DFT results

rutile-type TiO$_2$ with 1 Lu and 1 Ta substituted on the Ti sublattice per 8-formula-unit cell, most stable of the configurations tested, unstressed, monoclinic Cm, axes as in ideal rutile with a ≤ b
functional: DFT-LDA
remark: not checked against measurements; undoped rutile TiO2 comes out much too soft; includes local shifts around the defects
mean Ti polar displacement ⟨u$_a$⟩: 0.024 Å
average polar displacement of Ti along b: 0.024 Å
avg. Ti polar shift ∥ c: 0.005 Å